{"formula": "Ta2VMoC2", "sg": "P3m1", "case": "W substituting for V, 1 in 4", "xc": "r2SCAN", "lattice constant a [Å]": 3.060, "lattice constant c [Å]": 9.497, "mean distance from the doped site to its 3 nearest neighbours [Å]": 2.107, "change in volume per atom [%]": 0.714}
{"formula": "ordered CdS₀.₂₅Se₀.₇₅", "sg": "No. 25", "case": "As substituting for S, 1/4 substitution", "xc": "r2SCAN", "lattice constant a [Å]": 4.308, "lattice constant b [Å]": 8.600, "lattice constant c [Å]": 6.070, "mean distance from the doped site to its 4 nearest neighbours [Å]": 2.588, "change in volume per atom [%]": 0.630}
{"formula": "hexagonal Mn3Ge", "sg": "P63/mmc", "case": "Be substituting for Ge, 1 in 6", "xc": "r2SCAN", "lattice constant a [Å]": 5.401, "lattice constant c [Å]": 4.356, "mean distance from the doped site to its 12 nearest neighbours [Å]": 2.655, "change in volume per atom [%]": -2.140}
{"formula": "B20 CoSi", "case": "Sb substituting for Co, Sb doping level: 6.25%", "xc": "PBEsol", "lattice constant a [Å]": 4.457, "mean distance from the doped site to its 13 nearest neighbours [Å]": 2.658, "change in volume per atom [%]": 4.968}